Simulation summary

Si self-diffusion along the Σ11 (113)[1-10] symmetric tilt grain boundary in diamond-cubic Si, charge 0 | DFT-r2SCAN (remark: not checked against measurements; not relaxed in its magnetic state) | Si monovacancy formation energy: 3.26 eV
t-HfO2, barium incorporated on the hafnium sublattice | r2SCAN with HSE06 band edges (remark: the carriers may be the host's own; the host's gap may be too narrow; the carriers probably lie mostly on the host's atoms) | transition level ε(0/2-) measured from the VBM: 1.66 eV | transition level ε(0/2-) measured down from the CBM: 4.71 eV
amorphous In-Ga-Zn oxide (In:Ga:Zn = 1:4:1), Ga atom (bonded to 4 O; 3.72 Å from the defect) at an O vacancy holding one H (charge -1; as H on metal; the missing O was bonded to 1 In and 2 Ga; nearest metals In at 1.8 Å, Ga at 1.8 Å, Ga at 2.4 Å, Ga at 3.2 Å and Ga at 3.3 Å) | DFT-r2SCAN (remark: not checked against measurements; a learned potential made the glass; metals trap two of the electrons, and in HSE06 such forms are almost never as stable as charge +1; without the cell's charged background, about 0.2 eV higher per unit of positive charge; with the core hole its sign may differ) | Ga 1s BE shift (initial state only) vs. mean Ga BE of the defect-free film: -0.06 eV | initial-state Ga 1s core-level shift (CLS) from the same atom's binding energy in the pristine structure: -0.01 eV
GaSb [F-43m], recoiling Ga atom, bonded to 4 Sb, 144-atom cell at 0 K, kicked about 3° off [100], 53° from pointing at a bonded neighbour, on a line that passes 2.0 Å from the Sb atom 4.7 Å ahead | r2SCAN molecular dynamics (remark: not checked against measurements) | stored energy of the relaxed damage for a recoil energy of 13.1 eV: 1.40 eV | stored energy of the relaxed damage for a recoil energy of 14.3 eV: 4.17 eV
amorphous phase of In-Ga-Zn-O with 5:1:6 cation stoichiometry, O atom (bonded to 1 Ga and 3 Zn; 2.93 Å from the defect) at an O vacancy (charge +2; the missing O was bonded to 1 In, 1 Ga and 2 Zn; nearest metals Zn at 1.9 Å, Zn at 2.2 Å, Ga at 2.4 Å, In at 2.6 Å and Zn at 3.1 Å) | DFT-r2SCAN (remark: such values missed their lab check; a learned potential made the glass) | C_Q (e²qQ/h) of ¹⁷O: -3.15 MHz | electric field gradient asymmetry parameter: 0.81
α-Al2O3 [R-3c, no. 167], scandium incorporated on the aluminum sublattice, charge +1, spin 1/2, about C1 symmetry, nucleus: Al with 6 O at 1.82 to 1.99 Å, 1.86 Å from the atom with the most spin | PBEsol on HSE06 geometries (remark: the isotropic part lacks core polarization) | isotropic ²⁷Al HFCC: -15.0 MHz | axial part b of the aluminum-27 hyperfine interaction (A∥ = A_iso + 2b): 0.36 MHz
wurtzite GaN [P63mc], Ca on Ga's site next to Sc on Ga's site, charge +1, spin 1, about Cs symmetry, nucleus: Ga with 4 N at 1.93 to 1.96 Å, 1.96 Å from the atom with the most spin, mean of 2 alike | r2SCAN on HSE06 geometries | ⁶⁹Ga nuclear quadrupole coupling eQV_zz/h: 17.9 MHz | local spin population from Voronoi analysis: -0.007 electrons
H2O2* → OOH* + H* on Rh(111) precovered with 11.9 O/nm², 1.01 nm² cell | harmonic transition-state theory on rev-vdW-DF2 (remark: this method missed its lab check on clean surfaces' barriers; the layer rearranges into a higher form than its reference, and a lower one may exist; an adsorbed state may be short-lived) | log10 of the reverse rate coefficient in s⁻¹ per surface site at 300 °C, for unit coverages of the reacting species: 12.9
CH3OH* + O* → CH3O* + OH* over Mo(110) at an O precoverage of 10.7 per nm², 1.12 nm² cell | harmonic transition-state theory on rev-vdW-DF2 (remark: this method missed its lab check on clean surfaces' barriers; the layer rearranges into a lower form than its reference; the layer has a lower arrangement that the search missed; the layer rearranges into a higher form than its reference, and a lower one may exist) | log10 of the reverse rate coefficient in s⁻¹ per surface site at 300 °C, for unit coverages of the reacting species: 1.9
HfZrO4 [Pc, no. 7], strontium–tantalum defect pair (Sr_{Hf}–Ta_{Hf}), polar orthorhombic phase, Hf and Zr in alternate (001) planes, charge 0, spin 1/2, about C1 symmetry, nucleus: O with 2 Hf at 2.03 to 2.14 Å and 1 Zr at 2.16 Å, 4.56 Å from the atom with the most spin | DFT-HSE06 (remark: this charge is never the stable one) | ¹⁷O Fermi contact term: -2.95 MHz | ¹⁷O dipolar hyperfine coupling T (A∥ = a_iso + 2T): -2.97 MHz | ¹⁷O quadrupolar coupling constant C_Q: 1.58 MHz | asymmetry parameter η: 0.47 | local spin population from Voronoi analysis: 0.016 electrons | p-orbital spin population in the atom's PAW sphere: 0.015 electrons
Si-Si bond cleavage in SiH2(SiH3)-SiH3 (a cluster model of silicon) by HF2⁻ in aqueous solution, no further explicit waters, etchant at 1 mol/L, associative path | LC-ωPBE-D3(BJ)/SMD//B3LYP-D4 (remark: this method missed its lab check; in ωB97M-V/SMD it lies below a neighboring minimum, so is no barrier from that side; with so few waters the separated reactants lie too high, so the etchant seems too reactive) | Gibbs free energy of TS2 (Si–Si bond cleavage) relative to the separated reactants at 25 °C: 92.7 kJ/mol | free energy of the third activated complex (H transfer) relative to the sum of the individual reactant free energies at 25 °C: 91.9 kJ/mol
amorphous In-Ga-Zn oxide (In:Ga:Zn = 10:1:1), O atom (bonded to 2 In and 1 Ga; 3.35 Å from the defect) at an O vacancy holding one H (charge +1; as H on metal; the missing O was bonded to 2 In and 1 Ga; nearest metals Ga at 2.0 Å, In at 2.3 Å, In at 2.7 Å, Zn at 3.7 Å and Ga at 3.8 Å) | HSE06 on r2SCAN geometries (remark: such values missed their lab check; a learned potential made the glass) | C_Q (e²qQ/h) of ¹⁷O: 5.05 MHz
c-In2O3, nickel interstitial defect, in the lowest form on its migration path | DFT-PBEsol (remark: the supercell may bias an open shell's anisotropy; not checked against measurements) | minimum principal component of the elastic dipole tensor, charge state +2, Fermi level at the valence band maximum (positive for expansion): 5.8 eV | intermediate principal component of the defect elastic dipole in charge state +2, Fermi energy at the valence-band maximum, positive for a defect that expands the host: 5.8 eV | largest principal elastic dipole component, q = +2, Fermi level referenced to and set at the VBM (positive sign for lattice dilation): 9.1 eV
vacant O site near the interface of orthorhombic-phase HfO2(100) on amorphous Al2O3, 4.2 Å into the amorphous Al2O3 from interface 1, at a site bonded to 3 Al | DFT-HSE06 (remark: one site in one model) | net spin polarization N↑ − N↓ in charge state +2: 0.00 μB | shortest Al-Al distance across the vacancy in charge state +2: 3.35 Å
H-covered Ge(001)-2×1, reaction GeH4(g) + H* → GeH3* + H2(g) (exchange with a surface group; the molecule's Ge atom gives one of its own H atoms to the leaving group, and takes the surface's) at a surface Sn atom next to Ge, 2.56 nm² cell | transition-state theory on ωB97M-V//r2SCAN+rVV10 (remark: not checked against measurements) | common logarithm of the barrier-crossing frequency per free site, in s⁻¹, from the gas at 1 Torr and 300 °C: -12.6 | common logarithm of the barrier-crossing frequency per free site, in s⁻¹, from the gas at 1 Torr and 400 °C: -10.0 | common logarithm of the barrier-crossing frequency per free site, in s⁻¹, from the gas at 1 Torr and 500 °C: -8.0 | lg(k/s⁻¹), adsorbed state → TS, at 300 °C: -5.6 | lg(k/s⁻¹), adsorbed state → TS, at 400 °C: -2.7 | lg(k/s⁻¹), adsorbed state → TS, at 500 °C: -0.6
MgZn3Se4 [P-43m], Sn on Zn's site, an ordered alloy | DD-RSH-CAM | transition level ε(2+/+) measured from the VBM: 1.72 eV | transition level ε(2+/+) measured down from the CBM: 1.65 eV | transition level ε(+/0) measured from the VBM: 2.03 eV | transition level ε(+/0) measured down from the CBM: 1.34 eV
gas-phase ligand-exchange reaction HfI4 + BCl3 → HfClI3 + BCl2I | ωB97X-D3(BJ) | r_Hf–Cl (new bond in product 1): 2.31 Å | Mayer's bond order for the new hafnium-chlorine bond in the first-listed product: 1.20 | q_Hirshfeld(Hf) in product 1: 0.45 e | new B–I bond length in the second product: 2.11 Å | B-I Mayer BO (bond formed, product 2): 1.32 | Hirshfeld charge on B in the second product: 0.11 e
baddeleyite (ZrO2), nickel incorporated on the zirconium sublattice, net spin 2 μB at charge -2 and 1 μB at charge -3 | DD-r2SCAN (remark: the carrier changes its orbital on the way; one vibration describes it poorly; such barriers missed their lab check, and real ones can be far lower) | classical electron capture barrier at charge -2 from the configuration coordinate diagram: 0.49 eV
gas-phase oxidative addition of CH4 to Ru(PF3)4 to form RuH(CH3)(PF3)4 | PBE0-D3(BJ)//ωB97X-D3(BJ) (remark: the same calculation in ωB97M-V missed its lab check on transition metals' reaction enthalpies) | Δ_rH(298 K): -68.4 kJ/mol
bare tetragonal SrTiO3(001), TiO2-ended, ordered monolayer of the phosphonic acid C8H19O3P (R-PO(OH)2 → RPO3H* + H*, R = octyl, H* on a surface anion) | rev-vdW-DF2 (remark: not checked against measurements; a small difference, which magnifies errors) | grafting energy per additional molecule between grafting densities of 2.20 and 3.30 nm⁻² (negative = favourable): -4.0 eV
Si3H8* dissociation to SiH3SiH2SiH2* and H* on CH3CH(CH3)O-precovered (4.4 nm⁻²), Si-terminated C54-TiSi2(111), 1.36 nm² cell | optB88-vdW//rev-vdW-DF2 (remark: the same calculation in rev-vdW-DF2 missed its lab check on clean surfaces' barriers; the layer has a lower arrangement that the search missed; the saddle has no imaginary mode on a rigid slab; the surface itself rearranges; counts from the reactant's rearranged layer; the top may be too high, as its layer is in a higher form than the reactant's; the search may have missed a lower arrangement of the layer; the barrier may be too low, as DFT didn't follow the whole path; it binds differently on the clean surface) | coverage-induced shift of the transition-state energy from its clean-surface value, both relative to the gas phase: 2.20 eV
reaction Ni(tmeda)Cl2(g) + 3/2 [Al(N(CH3)2)3]2(g) → NiAl(s) + 2 Al(N(CH3)2)2Cl(g) + tmeda(g) + 5 CH3NCH2(g) + 5/2 H2(g), tmeda: tetramethylethylenediamine | ωB97M-V with measured sublimation enthalpies and rev-vdW-DF2's formation energy of the solid (remark: this method missed its lab check) | enthalpy change of the reaction at 298 K: 7.76 eV
bare α-quartz SiO2(0001), closed by siloxane bridges, band of the umbrella of CH3 bonded to N (mixed with the antisymmetric deformation of CH3 bonded to N; 2 modes per cell) at the reacting site after the step SiMe3(NMe2) → SiMe3* + NMe2*, 1.4 nm² cell | r2SCAN+rVV10 (remark: the product may have lower forms) | fraction of the band's vibrational character from the assigned motion: 72 %
the gas-phase abstraction Pt(acac)2 + NH2 → Pt(CH3C(O)CHC(CH2)O)(acac) + NH3, acac: acetylacetonate | ωB97M-V//ωB97X-D3(BJ) (remark: this method missed its lab check on activation energies) | 298 K activation enthalpy for the doublet channel measured from the separated-reactant asymptote: 26.9 kJ/mol
gas-phase ligand-exchange reaction WH2(O)Cl2 + SiH4 → WH3(O)Cl + SiH3Cl | PBE0-D3(BJ)//ωB97X-D3(BJ) (remark: not checked against measurements) | Δ_rH(298 K): 17.4 kJ/mol
6-layer WSe2 with the layer registry AbA/BcB/CaC/BcB/AbA/BcB, sites lettered from the bottom, anions in capitals | DFT (LDA) (remark: not checked against measurements) | V_2 − V_1 (mean electrostatic potential at each layer's atoms, layers numbered from the bottom): -52.4 mV | V_3 − V_2 (mean electrostatic potential at each layer's atoms, layers numbered from the bottom): -63.1 mV | V_4 − V_3 (mean electrostatic potential at each layer's atoms, layers numbered from the bottom): 62.5 mV | V_5 − V_4 (mean electrostatic potential at each layer's atoms, layers numbered from the bottom): 63.9 mV | V_6 − V_5 (mean electrostatic potential at each layer's atoms, layers numbered from the bottom): -76.4 mV
Mo-doped ZnO (P63mc, 6.25% of Zn sites substituted, 2.6×10²¹ cm⁻³), periodic array of neutral dopants, at the undoped r2SCAN lattice, site symmetry m, no spin-orbit coupling | TASK on r2SCAN geometries (remark: the same calculation in HSE06 missed its lab check; another form is close in energy, and other methods may prefer it; dopant states pin the Fermi level, so the carrier count is an estimate) | calculated Δ(E_C − E_V) on doping for the host-like band edges: -0.071 eV
amorphous In-Zn oxide (In:Zn = 2:1), In atom (bonded to 5 O; 2.66 Å from the defect) at interstitial H (charge +1; as a hydroxyl; nearest metals Zn at 2.5 Å, In at 2.6 Å, In at 2.7 Å, In at 3.1 Å and Zn at 3.1 Å) | LAK on r2SCAN geometries (remark: such values missed their lab check, which had only other elements; a learned potential made the glass; includes a lasting rearrangement of the glass) | ¹¹⁵In quadrupolar coupling constant C_Q: 210 MHz
gallium zinc oxide (amorphous, 2 Ga per 1 Zn), Ga atom (bonded to 4 O; 3.23 Å from the defect) at interstitial H (charge +1; as a hydroxyl; nearest metals Ga at 2.5 Å, Zn at 2.6 Å, Ga at 3.2 Å, Zn at 3.3 Å and Ga at 3.3 Å) | HSE06 on r2SCAN geometries (remark: such values missed their lab check; a learned potential made the glass; includes a lasting rearrangement of the glass) | quadrupole interaction constant C_Q of the ⁷¹Ga nucleus: 17.1 MHz
gaseous SnCl3(hfac), name: trichloro(hexafluoroacetylacetonato)tin | ωB97X-D3(BJ) | Hirshfeld atomic charge of Sn: 0.61 e | lowest net atomic charge on Cl from Hirshfeld population analysis: -0.18 e | most positive Hirshfeld charge on a single Cl atom: -0.16 e | Hirshfeld fragment charge of the 1,1,1,5,5,5-hexafluoropentane-2,4-dionato ligand: -0.12 e
rutile SnO2, indium incorporated on the tin sublattice, charge +1, spin 1, about C2v symmetry, nucleus: Sn with 6 O at 2.00 to 2.17 Å, 2.17 Å from the atom with the most spin, mean of 2 alike | r2SCAN on HSE06 geometries | local spin population from Voronoi analysis: -0.007 electrons
nitrogen-vacancy–fluorine complex near the interface of Si3N4-capped polar GaN, 6.0 Å into the GaN from interface 2, the N face, (000-1), of GaN against Si3N4 | HISS (remark: one site in one model; a metastable level in HSE06; the same calculation in HSE06 missed its lab check) | +2/+1 CTL relative to the GaN VBM: 3.35 eV | +1/0 CTL relative to the GaN VBM: 2.77 eV